First-principles data

monoclinic scandium molybdenum oxide ScMoO2 (space group C2/c) by r2SCAN+U -> formation enthalpy -2.59 eV/atom
rhombohedral indium selenide In3Se2 (space group R-3m) by DFT-r2SCAN -> formation enthalpy -0.49 eV/atom
hexagonal lanthanum tantalum silicide LaTaSi3 (space group P6_3/mmc) by DFT-r2SCAN -> formation enthalpy -0.64 eV/atom
NbPtSi (space group Pnma) by DFT-r2SCAN -> formation enthalpy -0.86 eV/atom